Computed values

With DFT (r2SCAN), we obtain for monoclinic cadmium mercury sulfide CdHg11S12 (Pm) (remark: doubtful: it includes the strain energy of another functional's geometry) an E_mix (ref. CdS and HgS, both R3m) of 1.055 meV atom⁻¹.